Computed values

* rock-salt indium nitride, point defect Te(In), 1 in 16: r²SCAN a 4.697 Å, avg. dopant–NN distance (6 neighbors) 2.341 Å, ΔV/V (per-atom volumes) 2.273 %
* NaZnSeH [R-3m], neutral Se vacancy, 32-atom cell: WC calculated widest DOS gap near the Fermi level E_F 0.827 eV, calculated HOMO-LUMO gap 0.827 eV
* ordered NaSe0.5S0.5 [P6_3mc]: LDA polycrystalline shear modulus in the Voigt-Reuss-Hill approximation 14.26 GPa, Young's modulus (Voigt–Reuss–Hill average) 37.09 GPa, maximum zone-centre vibrational frequency of the computational cell 331.2 cm^-1, mixing enthalpy with respect to P63/mmc NaSe and P63/mmc NaS 14.99 meV per atom, Poisson's ratio (Voigt–Reuss–Hill average) 0.300, polycrystalline longitudinal sound velocity 4.112 km s⁻¹
* Hf5Ru4In [P4/mmm], (1 0 1) slab, 9.4 Å film: WC WF 3.4 eV
* PtSSe, sheet: PBEsol calculated widest DOS gap near the Fermi level E_F 1.521 eV, calculated HOMO-LUMO gap 1.521 eV
* FePd2Cu [P4/mmm]: SevenNet-0 (machine-learned potential) (remark: doubtful: it relaxed to a cell whose proportions differ from the given one's by over 8%) polycrystalline shear modulus in the Voigt-Reuss-Hill approximation 30.22 GPa, Young's modulus (Voigt–Reuss–Hill average) 84.48 GPa, elastic constant C11 180.7 GPa, elastic constant C12 140.2 GPa, elastic constant C13 134.5 GPa, elastic constant C33 130.5 GPa
* In3Te4 [R-3m], Al substituting for In (site 1 of 2), 1 in 12: rVV10 (remark: doubtful) electronic DOS in a window of about ±0.4 eV centered on the Fermi energy 0.326 states/eV per atom
* FrNbF6 [R-3], (11-20) slab, 8.1 Å film: HSEsol calculated lowest direct bandgap 7.622 eV
* Ta8Au [I4/mmm], (0 0 1) slab, 3.4 Å film: PBEsol surface energy per unit area 2.9 J/m2
* Ti2Pt2NiCuAl2 [P-4m2], point defect Ga(Ni), 1 in 4: r²SCAN electronic DOS in a window of about ±0.4 eV centered on the Fermi energy 0.518 states/eV per atom
* KNaTaNbO6 [Pmmm]: rMGGAC m_e* 0.43 m_e
* rock-salt silver chloride, point defect Pt(Ag), 1 in 16: r2SCAN+rVV10 cell spin magnetic moment 1 Bohr magnetons, maximum site-projected spin moment 0.675 Bohr magnetons